Computed values

Gd<sub>3</sub>As<sub>2</sub>Te in #12, temperature: 300, mass of: Te, mass: 74.9 by Boltzmann equation in r2SCAN, with Te's mass set to 74.9 (remark: without scattering by electrons or spins; metallic, and in good metals electrons carry most of the heat; the lattice part leaves out scattering by electrons, so may be too high) -> b-axis lattice thermal conductivity at room temperature (BTE, r2SCAN) with the atomic mass of one element changed 8.56 W/mK, κ<sub>L</sub> along c at room temperature (r2SCAN BTE, mass of one atomic species changed) 9.36 W/mK
Nb<sub>3</sub>SiN in #63, temperature: 300, grain: 20, mass of: N, mass: 92.9 by Boltzmann equation in r2SCAN, with N's mass set to 92.9 (remark: without scattering by electrons; metallic, and in good metals electrons carry most of the heat; the lattice part leaves out scattering by electrons, so may be too high) -> b-axis lattice thermal conductivity at room temperature (BTE, r2SCAN) with the atomic mass of one element changed 10.31 W/mK, κ<sub>L</sub> along c at room temperature (r2SCAN BTE, mass of one atomic species changed) 15.24 W/mK, average lattice thermal conductivity at room temperature for a grain size of 20 nm (BTE, r2SCAN, atomic mass of one element modified) 5.04 W/mK
Y<sub>2</sub>SnSe in #141, temperature: 300, mass of: Se, mass: 32.0 by Boltzmann equation in r2SCAN+rVV10, with Se's mass set to 32 (remark: without scattering by electrons; metallic, and in good metals electrons carry most of the heat; the lattice part leaves out scattering by electrons, so may be too high) -> b-axis lattice thermal conductivity at room temperature (BTE, r2SCAN) with the atomic mass of one element changed 14.98 W/mK, κ<sub>L</sub> along c at room temperature (r2SCAN BTE, mass of one atomic species changed) 9.41 W/mK
Li<sub>2</sub>Cd<sub>5</sub>O<sub>5</sub> in #38, temperature: 300, mass of: O, mass: 26.0 by Boltzmann equation in r2SCAN, with O's mass set to 26 (remark: without scattering by electrons; metallic, and in good metals electrons carry most of the heat; the lattice part leaves out scattering by electrons, so may be too high) -> b-axis lattice thermal conductivity at room temperature (BTE, r2SCAN) with the atomic mass of one element changed 3.82 W/mK, κ<sub>L</sub> along c at room temperature (r2SCAN BTE, mass of one atomic species changed) 1.59 W/mK
Sc<sub>2</sub>SiS in #141, temperature: 300, grain: 20, mass of: Si, mass: 128.0 by Boltzmann equation in r2SCAN+rVV10, with Si's mass set to 128 (remark: without scattering by electrons; metallic, and in good metals electrons carry most of the heat; the lattice part leaves out scattering by electrons, so may be too high) -> b-axis lattice thermal conductivity at room temperature (BTE, r2SCAN) with the atomic mass of one element changed 25.63 W/mK, κ<sub>L</sub> along c at room temperature (r2SCAN BTE, mass of one atomic species changed) 11.97 W/mK, average lattice thermal conductivity at room temperature for a grain size of 20 nm (BTE, r2SCAN, atomic mass of one element modified) 5.77 W/mK
Ge<sub>2</sub>Te<sub>3</sub> in #162, temperature: 300, mass of: Ge, mass: 12.0 by Boltzmann equation in r2SCAN+rVV10, with Ge's mass set to 12 (remark: without scattering by electrons) -> b-axis lattice thermal conductivity at room temperature (BTE, r2SCAN) with the atomic mass of one element changed 3.94 W/mK, κ<sub>L</sub> along c at room temperature (r2SCAN BTE, mass of one atomic species changed) 1.39 W/mK
Pt<sub>2</sub>InSe<sub>3</sub> in #164, temperature: 300, mass of: Se, mass: 195.0 by Boltzmann equation in r2SCAN, with Se's mass set to 195 (remark: without scattering by electrons; metallic, and in good metals electrons carry most of the heat; the lattice part leaves out scattering by electrons, so may be too high) -> b-axis lattice thermal conductivity at room temperature (BTE, r2SCAN) with the atomic mass of one element changed 2.01 W/mK, κ<sub>L</sub> along c at room temperature (r2SCAN BTE, mass of one atomic species changed) 0.70 W/mK
Cu3SbSe4 in I-42m, temperature: 300, mass of: Se, mass: 127.6 by Boltzmann equation in r2SCAN+rVV10, with Se's mass set to 127.6 (remark: without scattering by electrons) -> b-axis lattice thermal conductivity at room temperature (BTE, r2SCAN) with the atomic mass of one element changed 5.39 W/mK, κ<sub>L</sub> along c at room temperature (r2SCAN BTE, mass of one atomic species changed) 4.27 W/mK
tavorite lithium manganese hydroxyphosphate, temperature: 300, mass of: Li, mass: 1.0 by Boltzmann equation in r2SCAN, with Li's mass set to 1 (remark: without scattering by spins) -> b-axis lattice thermal conductivity at room temperature (BTE, r2SCAN) with the atomic mass of one element changed 7.37 W/mK, κ<sub>L</sub> along c at room temperature (r2SCAN BTE, mass of one atomic species changed) 6.30 W/mK
V<sub>8</sub>O in #136, temperature: 300, mass of: O, mass: 157.0 by Boltzmann equation in r2SCAN, with O's mass set to 157 (remark: without scattering by electrons; metallic, and in good metals electrons carry most of the heat; the lattice part leaves out scattering by electrons, so may be too high) -> b-axis lattice thermal conductivity at room temperature (BTE, r2SCAN) with the atomic mass of one element changed 14.03 W/mK, κ<sub>L</sub> along c at room temperature (r2SCAN BTE, mass of one atomic species changed) 27.23 W/mK
Hf<sub>2</sub>InN in #194, temperature: 300, mass of: N, mass: 56.0 by Boltzmann equation in r2SCAN, with N's mass set to 56 (remark: without scattering by electrons; metallic, and in good metals electrons carry most of the heat; the lattice part leaves out scattering by electrons, so may be too high) -> b-axis lattice thermal conductivity at room temperature (BTE, r2SCAN) with the atomic mass of one element changed 16.19 W/mK, κ<sub>L</sub> along c at room temperature (r2SCAN BTE, mass of one atomic species changed) 8.68 W/mK
Hg<sub>2</sub>CdTe<sub>3</sub> in #9, temperature: 300, mass of: Cd, mass: 200.6 by Boltzmann equation in r2SCAN+rVV10, with Cd's mass set to 200.6 (remark: without scattering by electrons) -> b-axis lattice thermal conductivity at room temperature (BTE, r2SCAN) with the atomic mass of one element changed 0.62 W/mK, κ<sub>L</sub> along c at room temperature (r2SCAN BTE, mass of one atomic species changed) 0.68 W/mK
In<sub>5</sub>PbSb<sub>3</sub>Te in #1, temperature: 300, mass of: Pb, mass: 118.7 by Boltzmann equation in r2SCAN+rVV10, with Pb's mass set to 118.7 (remark: without scattering by electrons; metallic, and in good metals electrons carry most of the heat; the lattice part leaves out scattering by electrons, so may be too high) -> b-axis lattice thermal conductivity at room temperature (BTE, r2SCAN) with the atomic mass of one element changed 3.65 W/mK, κ<sub>L</sub> along c at room temperature (r2SCAN BTE, mass of one atomic species changed) 3.75 W/mK
MgAlCrO<sub>4</sub> spinel in #74, temperature: 300, mass of: Mg, mass: 58.9 by Boltzmann equation in r2SCAN, with Mg's mass set to 58.9 (remark: without scattering by spins) -> b-axis lattice thermal conductivity at room temperature (BTE, r2SCAN) with the atomic mass of one element changed 39.65 W/mK, κ<sub>L</sub> along c at room temperature (r2SCAN BTE, mass of one atomic species changed) 39.31 W/mK
NiPtF<sub>6</sub> in #148, temperature: 300, mass of: Pt, mass: 72.6 by Boltzmann equation in r2SCAN, with Pt's mass set to 72.6 (remark: without scattering by spins) -> b-axis lattice thermal conductivity at room temperature (BTE, r2SCAN) with the atomic mass of one element changed 10.56 W/mK, κ<sub>L</sub> along c at room temperature (r2SCAN BTE, mass of one atomic species changed) 16.64 W/mK
Gd3FeO6 in Cmc21, temperature: 300, mass of: Gd, mass: 89.0 by Boltzmann equation in r2SCAN, with Gd's mass set to 89 (remark: without scattering by spins) -> b-axis lattice thermal conductivity at room temperature (BTE, r2SCAN) with the atomic mass of one element changed 3.81 W/mK, κ<sub>L</sub> along c at room temperature (r2SCAN BTE, mass of one atomic species changed) 6.27 W/mK
Gd3SbO7 in Cmcm, temperature: 300, mass of: Gd, mass: 88.9 by Boltzmann equation in r2SCAN, with Gd's mass set to 88.9 (remark: without scattering by spins) -> b-axis lattice thermal conductivity at room temperature (BTE, r2SCAN) with the atomic mass of one element changed 2.25 W/mK, κ<sub>L</sub> along c at room temperature (r2SCAN BTE, mass of one atomic species changed) 3.50 W/mK
La<sub>3</sub>GaTe<sub>2</sub> in #12, temperature: 300, mass of: Te, mass: 50.0 by Boltzmann equation in r2SCAN, with Te's mass set to 50 (remark: without scattering by electrons; metallic, and in good metals electrons carry most of the heat; the lattice part leaves out scattering by electrons, so may be too high) -> b-axis lattice thermal conductivity at room temperature (BTE, r2SCAN) with the atomic mass of one element changed 7.51 W/mK, κ<sub>L</sub> along c at room temperature (r2SCAN BTE, mass of one atomic species changed) 8.08 W/mK
HgIn<sub>4</sub>As<sub>4</sub>Se in #160, temperature: 300, mass of: Hg, mass: 112.4 by Boltzmann equation in r2SCAN+rVV10, with Hg's mass set to 112.4 (remark: without scattering by electrons) -> b-axis lattice thermal conductivity at room temperature (BTE, r2SCAN) with the atomic mass of one element changed 3.88 W/mK, κ<sub>L</sub> along c at room temperature (r2SCAN BTE, mass of one atomic species changed) 1.59 W/mK
stannite-type Cu<sub>2</sub>HgGeTe<sub>4</sub>, temperature: 300, grain: 20, mass of: Hg, mass: 9.0 by Boltzmann equation in r2SCAN+rVV10, with Hg's mass set to 9 (remark: without scattering by electrons) -> b-axis lattice thermal conductivity at room temperature (BTE, r2SCAN) with the atomic mass of one element changed 6.19 W/mK, κ<sub>L</sub> along c at room temperature (r2SCAN BTE, mass of one atomic species changed) 4.76 W/mK, average lattice thermal conductivity at room temperature for a grain size of 20 nm (BTE, r2SCAN, atomic mass of one element modified) 1.66 W/mK
Y2Sc2Tl2O in I4/mmm, temperature: 300, mass of: Tl, mass: 69.7 by Boltzmann equation in r2SCAN, with Tl's mass set to 69.7 (remark: without scattering by electrons; metallic, and in good metals electrons carry most of the heat; the lattice part leaves out scattering by electrons, so may be too high) -> b-axis lattice thermal conductivity at room temperature (BTE, r2SCAN) with the atomic mass of one element changed 9.22 W/mK, κ<sub>L</sub> along c at room temperature (r2SCAN BTE, mass of one atomic species changed) 3.18 W/mK
rocksalt manganese(II) oxide, temperature: 300, mass of: O, mass: 127.6 by Boltzmann equation in r2SCAN+rVV10, with O's mass set to 127.6 (remark: without scattering by spins) -> b-axis lattice thermal conductivity at room temperature (BTE, r2SCAN) with the atomic mass of one element changed 7.06 W/mK, κ<sub>L</sub> along c at room temperature (r2SCAN BTE, mass of one atomic species changed) 7.06 W/mK
GdAgTe<sub>2</sub> in #113, temperature: 300, mass of: Ag, mass: 197.0 by Boltzmann equation in r2SCAN+rVV10, with Ag's mass set to 197 (remark: without scattering by spins) -> b-axis lattice thermal conductivity at room temperature (BTE, r2SCAN) with the atomic mass of one element changed 0.92 W/mK, κ<sub>L</sub> along c at room temperature (r2SCAN BTE, mass of one atomic species changed) 0.82 W/mK
HgInAsSe in #160, temperature: 300, mass of: Hg, mass: 114.8 by Boltzmann equation in r2SCAN, with Hg's mass set to 114.8 (remark: without scattering by electrons) -> b-axis lattice thermal conductivity at room temperature (BTE, r2SCAN) with the atomic mass of one element changed 2.12 W/mK, κ<sub>L</sub> along c at room temperature (r2SCAN BTE, mass of one atomic species changed) 1.71 W/mK